First-principles data

Within BEEF-vdW + harmonic transition-state theory on rescaled rev-vdW-DF2 geometries and vibrations, O diffusion in Ir toward the stepped (211) surface (11 O adatoms per cell (15.1 nm⁻²), the most weakly bound one resurfacing from its preferred site at most 2.15 Å deep to its preferred surface site while the rest remain adsorbed) (remark: not checked against measurements) is found to have a log10 of the rate constant in s⁻¹ (200 °C) of -11.3, a log10 of the rate constant in s⁻¹ (300 °C) of -7.0 and a log10 of the rate constant in s⁻¹ (400 °C) of -4.0.